Calculated properties

- diamond(001)-2×1-H, neutral Ge atom on C's site, A = 1.01 nm² per surface cell: r²SCAN+rVV10 (remark: this method missed its lab check) segregation energy from the ninth atomic layer to the top atomic layer (negative if favourable) -4.64 eV, segregation energy from the ninth atomic layer to the second atomic layer (negative if favourable) -2.92 eV, segregation energy from the ninth atomic layer to the third atomic layer (between the dimer rows) (negative if favourable) -2.31 eV, segregation energy from the ninth atomic layer to the third atomic layer (under a dimer row) (negative if favourable) 0.19 eV, segregation energy from the ninth atomic layer to the fourth atomic layer (between the dimer rows) (negative if favourable) -1.35 eV, segregation energy from the ninth atomic layer to the fourth atomic layer (under a dimer row) (negative if favourable) 0.94 eV
- biaxially strained H-passivated Si(001)-2×1 (ε = −3.0%), neutral Ga atom on Si's site, in-plane supercell area of 2.22 nm²: HSE06-D3(BJ)//r²SCAN+rVV10 (remark: r2SCAN+rVV10 missed its lab check; its electronic state is in doubt) segregation energy from the ninth atomic layer to the top atomic layer (negative if favourable) -0.08 eV, segregation energy from the ninth atomic layer to the second atomic layer (negative if favourable) 0.01 eV, segregation energy from the ninth atomic layer to the third atomic layer (between the dimer rows) (negative if favourable) -0.18 eV, segregation energy from the ninth atomic layer to the third atomic layer (under a dimer row) (negative if favourable) 0.15 eV, segregation energy from the ninth atomic layer to the fourth atomic layer (between the dimer rows) (negative if favourable) -0.10 eV, segregation energy from the ninth atomic layer to the fourth atomic layer (under a dimer row) (negative if favourable) 0.17 eV
- 2×1 reconstructed (001) surface of 3C-SiC covered with H, neutral Ge atom on Si's site, A = 1.52 nm² per surface cell: ωB97M-V//r²SCAN+rVV10 (remark: r2SCAN+rVV10 missed its lab check) segregation energy from the ninth atomic layer to the top atomic layer (negative if favourable) -0.67 eV, segregation energy from the ninth atomic layer to the third atomic layer (between the dimer rows) (negative if favourable) -0.03 eV, segregation energy from the ninth atomic layer to the third atomic layer (under a dimer row) (negative if favourable) 0.02 eV
- diamond(001)-2×1-H, neutral Al atom on C's site, A = 1.01 nm² per surface cell: r²SCAN+rVV10 (remark: this method missed its lab check; includes a rearrangement of the surface) segregation energy from the ninth atomic layer to the top atomic layer (negative if favourable) -5.37 eV, segregation energy from the ninth atomic layer to the third atomic layer (under a dimer row) (negative if favourable) -0.75 eV